DFT results

formula & symmetry & method & remark & formation energy from the elements [eV per atom] \\
\hline
Sc4NbCo5 & P4/mmm & GGA-PBEsol & - & -0.30 \\
Cu4PbCa3As4F4 & I4mm & MS-PBEl & doubtful: it includes the strain energy of another functional's geometry & -1.48 \\